compound; space group; functional; remark; CBM effective mass [mₑ]
Cd₄Mg₂Te₇Zn; R3m, #160; PBEsol; -; 0.09
BaF₆V₂; P3̄1m, #162; r2SCAN; not the ground state; 0.55
BeCd₂Te₄Zn; R3m, #160; r2SCAN; -; 0.13
ordered In₀.₇₅Al₀.₂₅P₀.₅Sb₀.₅; Cm, #8; OFR2; -; 0.05